At the PBEsol level, Nb₃Mo₅ (space group Fmmm, No. 69) shows a Debye characteristic temperature from elastic data of 419.9 K. At the PBEsol level, SrNiTeO₆ (space group P312, No. 149) (+2.4% biaxial strain parallel to (0001)) (remark: doubtful) shows a static dielectric constant κ of 11.4. At the PBEsol level, Mg₄Hg₂Se₂TeS₃ (space group C2, No. 5) shows an average electron effective mass of 0.15 mₑ. At the PET-OMat-S (machine-learned potential) level, B1 cadmium(II) selenide shows a highest phonon frequency at q = 0 for the cell used in the calculation of 146.5 cm^-1. At the r2SCAN level, Zr₂HfN (space group Immm, No. 71) (lattice fixed to that of Zr₂TiN) shows an electronic DOS in a window of about ±0.2 eV centered on the Fermi energy of 0.622 states/eV per atom, a mean Fermi velocity ⟨vF⟩ of 3.609 10⁵ m/s, a Drude plasma energy ħω_p averaged over directions of 4.093 eV and a directionally averaged resistivity–mean free path product of 14.84 10⁻¹⁶ Ω m². At the TASK level, In4P3Sb (space group Amm2) shows an average electron effective mass of 0.08 mₑ. According to r2SCAN, CsAgZnTe₂ (space group I4̄m2, No. 119) has an average electron effective mass of 0.21 mₑ. According to PET-OMAD-S+D3(BJ) (machine-learned potential), bixbyite indium sesquioxide (space group Ia3̄, No. 206) ((001) biaxial strain, ε∥ = +2.4%, ε⊥ = 0) has a total energy per atom referenced to zero strain of 15.91 meV atom⁻¹ and an average in-plane normal stress (+ tensile, − compressive) of 7.788 GPa. According to EAM (force field), Ti2AgAl8 (space group P4/mmm) has a volume per atom of 17.9 Å³/atom. According to B3PW91, LuCuO₂ (space group R3̄m, No. 166) (+2% biaxial strain parallel to (101̄0)) has a theoretical direct gap Eg,dir of 4.546 eV. At the r²SCAN+rVV10 level, Mo₄S₂Se₅Te (space group P3m1, No. 156) shows a formation enthalpy of -0.52 eV/atom. At the PBEsol level, Be2PAt (space group I-42d) shows an average electron effective mass of 0.34 mₑ. At the PET-MAD-S 1.6 (machine-learned potential) level, ordered Hf₀.₂₅Zr₀.₇₅O₂ (space group C222, No. 21) shows a bulk modulus B0 of 176 GPa. At the PBEsol level, CsPbCO3F (space group P-6m2) (+0.5% biaxial strain in the (0001) plane) shows a total energy per atom referenced to zero strain of 0.130 meV atom⁻¹ and an average in-plane normal stress (+ tensile, − compressive) of 0.481 GPa. According to HSEsol+SOC, Ge₂CdS₂Te (space group P3m1, No. 156) has a volume per atom of 22.0 Å³/atom. According to r2SCAN, LaPbO (space group P4/nmm, No. 129) has a highest phonon frequency at q = 0 for the cell used in the calculation of 490.9 cm^-1.